Simulation summary

Compound, System, Theory, Remark, Result
"In-Ga-Zn oxide (amorphous, 2:1:2 metal atomic ratio)", "O atom (bonded to 1 In and 3 Zn; 3.96 Å from the defect) at interstitial H (charge -1; as a hydroxyl; nearest metals Zn at 2.5 Å, In at 2.7 Å, Ga at 2.7 Å, Ga at 2.9 Å and Ga at 3.0 Å)", DFT (r2SCAN), "such values missed their lab check; a learned potential made the glass; it may ionize in a larger cell; metals trap two of the electrons, and in HSE06 such forms are almost never as stable as charge +1; includes a lasting rearrangement of the glass", C_Q (e²qQ/h) of ¹⁷O 2.52 MHz; EFG asymmetry parameter η 0.46
amorphous InGaZnO4 (cooled at 270 K/ps), "O atom (bonded to 1 Ga and 3 Zn at 1.97 to 2.03 Å), defect-free, quenched sample 4", DFT (r2SCAN), such values missed their lab check; a learned potential made the glass, C_Q (e²qQ/h) of ¹⁷O -2.04 MHz; EFG asymmetry parameter η 0.59
"In-Ga-Zn oxide (amorphous, 1:3:6 metal atomic ratio)", "O atom (bonded to 1 Ga and 3 Zn; 3.69 Å from the defect) at interstitial H (charge -1; as a hydroxyl; nearest metals Ga at 2.3 Å, Zn at 2.4 Å, Zn at 2.7 Å, Zn at 2.8 Å and In at 3.0 Å)", HSE06 on r2SCAN geometries, "such values missed their lab check; a learned potential made the glass; metals trap two of the electrons, and in HSE06 such forms are almost never as stable as charge +1", C_Q (e²qQ/h) of ¹⁷O -1.59 MHz
"indium gallium oxide (amorphous, 1 In per 2 Ga)", "O atom (bonded to 1 In and 2 Ga; 3.14 Å from the defect) at an O vacancy (charge 0; the missing O was bonded to 4 Ga; nearest metals Ga at 1.8 Å, Ga at 2.1 Å, Ga at 2.3 Å, Ga at 2.3 Å and Ga at 3.2 Å)", HSE06 on r2SCAN geometries, such values missed their lab check; a learned potential made the glass, C_Q (e²qQ/h) of ¹⁷O 4.41 MHz
"In-Ga-Zn oxide (amorphous, 3:1:1 metal atomic ratio)", "O atom (bonded to 4 In and 1 Ga; to 3 In and 1 Ga without the defect; 3.42 Å from the defect) at interstitial H (charge -1; as H on metal; nearest metals Zn at 1.6 Å, Zn at 1.7 Å, In at 2.6 Å, In at 2.7 Å and In at 3.5 Å)", DFT (r2SCAN), "such values missed their lab check; a learned potential made the glass; usually not the lowest form at this charge; includes a lasting rearrangement of the glass; the sign means little, as η is near 1", C_Q (e²qQ/h) of ¹⁷O 2.23 MHz; EFG asymmetry parameter η 0.93
amorphous In-Ga-Zn oxide (In:Ga:Zn = 5:1:6), "O atom (bonded to 3 In; 3.25 Å from the defect) at interstitial H (charge -1; as H on metal; nearest metals Zn at 1.7 Å, Zn at 1.7 Å, Ga at 2.8 Å, Zn at 3.0 Å and In at 3.1 Å)", DFT (r2SCAN), such values missed their lab check; a learned potential made the glass; usually not the lowest form at this charge, C_Q (e²qQ/h) of ¹⁷O 5.11 MHz; EFG asymmetry parameter η 0.38
amorphous Ga₂O₃ (a-Ga₂O₃), "O atom (bonded to 3 Ga; 2.56 Å from the defect) at an O vacancy holding two H (charge 0; as two H on metals; the missing O was bonded to 3 Ga; nearest metals Ga at 1.7 Å, Ga at 1.9 Å, Ga at 2.1 Å, Ga at 2.9 Å and Ga at 3.2 Å)", DFT (r2SCAN), such values missed their lab check; a learned potential made the glass, C_Q (e²qQ/h) of ¹⁷O 6.76 MHz; EFG asymmetry parameter η 0.34
"indium zinc oxide (amorphous, 1 In per 1 Zn)", "O atom (bonded to 2 In and 2 Zn at 2.03 to 2.22 Å), defect-free, melt-quenched sample 4", DFT (r2SCAN), such values missed their lab check; a learned potential made the glass, C_Q (e²qQ/h) of ¹⁷O 1.87 MHz; EFG asymmetry parameter η 0.34
"In-Ga-Zn oxide (amorphous, 1:3:2 metal atomic ratio)", "O atom (bonded to 1 In and 2 Ga; 3.33 Å from the defect) at interstitial H (charge -1; as H on metal; nearest metals In at 1.8 Å, Ga at 2.7 Å, Ga at 2.7 Å, Zn at 2.8 Å and Zn at 2.9 Å)", HSE06 on r2SCAN geometries, such values missed their lab check; a learned potential made the glass; usually not the lowest form at this charge, C_Q (e²qQ/h) of ¹⁷O 4.92 MHz
"In-Ga-Zn oxide (amorphous, 4:2:3 metal atomic ratio)", "O atom (bonded to 2 In and 2 Zn at 1.91 to 2.26 Å), defect-free, melt-quenched sample 5", r2SCAN with semicore states, such values missed their lab check; a learned potential made the glass, C_Q (e²qQ/h) of ¹⁷O 1.94 MHz
amorphous In-Ga oxide (In:Ga = 1:1), "O atom (bonded to 3 Ga at 1.86 to 1.95 Å), defect-free, quenched sample 2", HSE06 on r2SCAN geometries, such values missed their lab check; a learned potential made the glass, C_Q (e²qQ/h) of ¹⁷O 6.26 MHz
"In-Ga-Zn oxide (amorphous, 3:1:2 metal atomic ratio)", "O atom (bonded to 3 In and 1 Zn at 1.93 to 2.21 Å), defect-free, melt-quenched sample 3", DFT (r2SCAN), such values missed their lab check; a learned potential made the glass, C_Q (e²qQ/h) of ¹⁷O 2.52 MHz; EFG asymmetry parameter η 0.30
"gallium zinc oxide (amorphous, 1 Ga per 2 Zn)", "O atom (neighbours Ga at 1.93 Å (which has 4 O), Ga at 1.97 Å (4 O), Zn at 2.05 Å (4 O), Ga at 2.08 Å (4 O); 2.69 Å from the defect) at an O vacancy (charge +2; the missing O was bonded to 2 Ga and 2 Zn; nearest metals Ga at 2.1 Å, Zn at 2.4 Å, Zn at 2.8 Å, Ga at 3.0 Å and Zn at 3.4 Å)", DFT (r2SCAN), such values missed their lab check; a learned potential made the glass; includes a lasting rearrangement of the glass, C_Q (e²qQ/h) of ¹⁷O -2.41 MHz; EFG asymmetry parameter η 0.64
"In-Ga-Zn oxide (amorphous, 10:1:1 metal atomic ratio)", "O atom (bonded to 3 In and 1 Ga; 3.83 Å from the defect) at interstitial H (charge -1; as H on metal; nearest metals In at 1.8 Å, In at 2.0 Å, Ga at 3.2 Å, In at 3.3 Å and Zn at 3.5 Å)", DFT (r2SCAN), such values missed their lab check; a learned potential made the glass; usually not the lowest form at this charge, C_Q (e²qQ/h) of ¹⁷O 1.51 MHz; EFG asymmetry parameter η 0.87
amorphous Ga-Zn oxide (Ga:Zn = 1:1), "O atom (bonded to 2 Ga and 1 Zn; 3.95 Å from the defect) at an O vacancy holding one H (charge +1; as H on metal; the missing O was bonded to 3 Ga; nearest metals Ga at 1.7 Å, Ga at 2.0 Å, Ga at 2.7 Å, Zn at 3.2 Å and Zn at 3.2 Å)", DFT (r2SCAN), "such values missed their lab check; a learned potential made the glass; the sign means little, as η is near 1", C_Q (e²qQ/h) of ¹⁷O 4.74 MHz; EFG asymmetry parameter η 0.90
amorphous In-Zn oxide (In:Zn = 1:5), "O atom (neighbours Zn at 1.99 Å (which has 4 O), In at 2.05 Å (5 O), In at 2.12 Å (5 O); 3.88 Å from the defect) at an O vacancy holding two H (charge 0; as two H on metals; the missing O was bonded to 1 In and 3 Zn; nearest metals Zn at 2.0 Å, Zn at 2.1 Å, In at 2.4 Å, Zn at 2.6 Å and Zn at 2.6 Å)", DFT (r2SCAN), "such values missed their lab check; a learned potential made the glass; the sign means little, as η is near 1", C_Q (e²qQ/h) of ¹⁷O -4.53 MHz; EFG asymmetry parameter η 0.96